DFT results

compound  theory  remark  result  lab value
AlP/AlAs0.25P0.75 on AlP(001)  HSE06+SOC  -  conduction band offset ΔEc (positive if lower in AlP) 0.0135 eV; valence band offset ΔEv (positive if lower in AlAs0.25P0.75) -0.235 eV; computed Eg(AlP) 2.25 eV; computed Eg(AlAs0.25P0.75) 2.03 eV  -
Bi(0001)/Sn-terminated Ti2SnC(0001) (211 MAX type)  r2SCAN+rVV10  -  W_sep 0.670 J m⁻²; contact angle 0 degrees; interlayer distance at the interface 2.91 Å  -
Mo(110)/SrO(001) (rock salt type)  r2SCAN+rVV10 with HSE06 band edges  -  Schottky barrier Φn 1.29 eV  -
P4/mbm YB4(100) on P63/mcm Zr5Ge3(0001)  r2SCAN+rVV10  -  W_sep 4.00 J m⁻²; minimum atom–atom distance between film and substrate 2.43 Å; contact potential Vc 0.817 eV  -
AlAs/Al0.75In0.25As heterostructure, (110) orientation, at the in-plane lattice constant of GaAs  HSE06+SOC  -  conduction band offset ΔEc (positive if lower in AlAs) -0.00994 eV; valence band offset ΔEv (positive if lower in Al0.75In0.25As) -0.297 eV; computed Eg(AlAs) 1.97 eV; computed Eg(In0.25Al0.75As) 1.66 eV  -
Fm-3m Au(100) on Fm-3m ThP(100)  r2SCAN+rVV10  -  W_sep 2.10 J m⁻²; minimum atom–atom distance between film and substrate 3.20 Å; contact potential Vc 2.33 eV  -
Fd-3m TiW(110) [bcc (110)] on F-43m BN(110)  r2SCAN+rVV10  -  minimum atom–atom distance between film and substrate 1.97 Å; potential step due to the interface dipole -0.639 eV  -
Ag(110) (Fm-3m) contact on In2O3(110) (Ia-3)  r2SCAN+rVV10 with HSE06 band edges  this method failed a lab check: a barrier's change between two metals on one substrate  Schottky barrier Φn -0.00415 eV; Schottky barrier Φp 2.61 eV  Ag on In2O3: Schottky barrier for electrons 0.22 eV (single crystal, melt-grown, cleaved in ultrahigh vacuum)
NaCl(100) (Fm-3m)/ScN(100) (Fm-3m)  r2SCAN+rVV10  -  W_sep 0.327 J m⁻²; minimum atom–atom distance between film and substrate 2.73 Å; potential step due to the interface dipole -0.499 eV  -
amorphous HfO2 on GaN  r2SCAN with hybrid band edges  a learned potential made the glass  valence-band offset ΔEv (barrier for holes) 1.02 eV  the interface of GaN with HfO2: valence band offset 0.3 eV (in size)
P6322 BaAl2O4(0001) on P-3m1 La2O3(0001)  r2SCAN+rVV10  -  W_sep 1.84 J m⁻²; minimum atom–atom distance between film and substrate 1.77 Å; potential step due to the interface dipole -0.174 eV  -
GaAs(110) (F-43m)/ZnSiAs2(110) (I-42d) junction  r2SCAN+rVV10 with HSE06 band edges  -  valence band offset ΔEv (positive if lower in ZnSiAs2) 0.167 eV; conduction band offset ΔEc (positive if lower in ZnSiAs2) -0.221 eV  -
InAs(110) (F-43m)/BaZrO3(100) (Pm-3m), lattice match 3  r2SCAN+rVV10  -  W_sep 0.659 J m⁻²; minimum atom–atom distance between film and substrate 2.23 Å; potential step due to the interface dipole 0.765 eV  -
InSe(0001) (P-6m2)/BaSiO3(001) (P2_12_12_1)  r2SCAN+rVV10  -  W_sep 0.280 J m⁻²; minimum atom–atom distance between film and substrate 3.19 Å; potential step due to the interface dipole 0.441 eV  -
InAs(110) contacted by Pt  r2SCAN with HSE06 band edges  this method failed a lab check: a barrier's change between two contacts on one III–V crystal; this method failed a lab check: a barrier's change between two nitrides or other such compounds on Si or Ge  Schottky barrier Φn -0.312 eV; Schottky barrier Φp 0.561 eV  -
Fm-3m Ag(111) on P-3m1 Cs2PtC2(10-10)  r2SCAN+rVV10  this method failed a lab check: work of separation  W_sep 0.419 J m⁻²  -